{"formula": "InGaZnO4 (amorphous, low density, 4.75 g/cm³)", "case": "H atom (neighbours In at 1.86 Å (which has 4 O), In at 2.02 Å (5 O); nearest O at 2.77 and 2.82 Å) at an O vacancy holding one H (charge 0; as H on metal; the missing O was bonded to 2 In and 1 Ga; nearest metals Ga at 1.8 Å, In at 2.2 Å, In at 2.4 Å, Ga at 3.3 Å and Zn at 3.3 Å)", "xc": "HSE06 on r²SCAN geometries", "remark": "not checked against measurements; a learned potential made the glass; it may ionize in a larger cell; this form is never the stable one in HSE06", "isotropic ¹H hyperfine coupling [MHz]": 45.4, "principal ¹H hyperfine value (smallest in size) [MHz]": 42.2, "principal ¹H hyperfine value (middle in size) [MHz]": 42.3, "principal ¹H hyperfine value (largest in size) [MHz]": 51.7}
{"formula": "amorphous Ga-Zn oxide (Ga:Zn = 1:5)", "case": "H atom (neighbours Ga at 1.57 Å (which has 3 O); nearest O at 2.62 and 2.78 Å) at an O vacancy holding one H (charge 0; as H on metal; the missing O was bonded to 1 Ga and 2 Zn; nearest metals Ga at 1.6 Å, Zn at 2.1 Å, Zn at 2.9 Å, Zn at 3.1 Å and Zn at 3.5 Å)", "xc": "DFT (r2SCAN)", "remark": "not checked against measurements; a learned potential made the glass; this form is never the stable one in HSE06", "isotropic ¹H hyperfine coupling [MHz]": 21.2, "principal ¹H hyperfine value (smallest in size) [MHz]": 18.7, "principal ¹H hyperfine value (middle in size) [MHz]": 19.6, "principal ¹H hyperfine value (largest in size) [MHz]": 25.4}
{"formula": "a-InZnO (In:Zn = 1:2)", "case": "H atom (neighbours Zn at 1.79 Å (which has 4 O), Zn at 1.97 Å (4 O), In at 2.18 Å (5 O); nearest O at 2.37 and 2.52 Å) at interstitial H (charge 0; as H on metal; nearest metals Zn at 1.8 Å, Zn at 2.0 Å, In at 2.2 Å, Zn at 3.1 Å and Zn at 3.1 Å)", "xc": "HSE06 on r²SCAN geometries", "remark": "a learned potential made the glass; the structure isn't a minimum in HSE06; this form is never the stable one in HSE06", "isotropic ¹H hyperfine coupling [MHz]": 745, "principal ¹H hyperfine value (smallest in size) [MHz]": 743, "principal ¹H hyperfine value (middle in size) [MHz]": 744, "principal ¹H hyperfine value (largest in size) [MHz]": 748}
{"formula": "a-GaZnO (Ga:Zn = 2:1)", "case": "H atom (neighbours Ga at 1.68 Å (which has 4 O), Ga at 1.68 Å (4 O); nearest O at 2.39 and 2.55 Å) at an O vacancy holding one H (charge 0; as H on metal; the missing O was bonded to 3 Ga; nearest metals Ga at 1.5 Å, Ga at 2.0 Å, Ga at 2.7 Å, Zn at 2.8 Å and Zn at 3.4 Å)", "xc": "HSE06 on r²SCAN geometries", "remark": "not checked against measurements; a learned potential made the glass; this form is never the stable one in HSE06", "isotropic ¹H hyperfine coupling [MHz]": 5.8, "principal ¹H hyperfine value (smallest in size) [MHz]": 4.3, "principal ¹H hyperfine value (middle in size) [MHz]": 4.9, "principal ¹H hyperfine value (largest in size) [MHz]": 8.3}